First-principles data

Cs₈Mo₃O₁₂(AsO₄) in No. 1 by r²SCAN+U (remark: the magnetic order is undecided) -> magnetic moment 0.04 μB/atom
CsTaMo3Se6S2 in P-6m2 by r²SCAN+rVV10 -> magnetic moment 0.00 μB/atom
Ca₂MgCl₆ (calcium magnesium chloride) in No. 12 by r²SCAN+rVV10 -> magnetic moment 0.00 μB/atom
Hf4In3C2 in P63/mmc by r²SCAN -> magnetic moment 0.00 μB/atom
HfTaMn4 in P-6m2 by r²SCAN -> magnetic moment 0.00 μB/atom
Ti3NbN4 in Cmmm by r²SCAN -> magnetic moment 0.00 μB/atom
Mn₂C (manganese carbide) in No. 58 by r²SCAN -> magnetic moment 1.77 μB/atom
intermetallic Y₂ZrRu₂Ag₂ in No. 139 by r²SCAN -> magnetic moment 0.00 μB/atom
TiNb₃O₄ (titanium niobium oxide) in No. 164 by r²SCAN -> magnetic moment 0.00 μB/atom
Ba₂₄AgIn₁₆P₃₁ (barium silver indium phosphide) in No. 1 by r²SCAN -> magnetic moment 0.00 μB/atom
Ca₄Zn₂As₂Te₃ in No. 164 by r²SCAN+rVV10 -> magnetic moment 0.00 μB/atom
Ti₄Nb₃Pt₅B₁₅ (titanium niobium platinum boride) in No. 156 by r²SCAN -> magnetic moment 0.00 μB/atom
TiNb3S6 in P6322 by r²SCAN+rVV10 (remark: the magnetic order is undecided) -> magnetic moment 0.10 μB/atom
lithium tetrafluoroaluminate in No. 14 by r²SCAN -> magnetic moment 0.00 μB/atom
In₂SeS₂ in No. 166 by r²SCAN -> magnetic moment 0.00 μB/atom
intermetallic ScPt₃ in No. 194 by r²SCAN -> magnetic moment 0.00 μB/atom
AgAlHfSe₄ (silver aluminum hafnium selenide) in No. 91 by HSE -> magnetic moment 0.00 μB/atom
BeCdZn₂P₈ (beryllium cadmium zinc phosphide) in No. 5 by r²SCAN+rVV10 -> magnetic moment 0.00 μB/atom
AgCu2NbSe4 in P-42m by r²SCAN -> magnetic moment 0.00 μB/atom
Cu₈TiTe₄I₄ in No. 216 by GGA-PBEsol -> magnetic moment 0.00 μB/atom
Na₁₁V₄O₁₆ (sodium vanadium oxide) in No. 6 by r²SCAN+U (remark: the magnetic order is undecided) -> magnetic moment 0.03 μB/atom
UCN in C2/m by r²SCAN -> magnetic moment 0.00 μB/atom
intermetallic Cu₂AgZn₃ in No. 71 by r²SCAN -> magnetic moment 0.00 μB/atom
K₂Ti₂S₅ (potassium titanium sulfide) in No. 15 by r²SCANh -> magnetic moment 0.00 μB/atom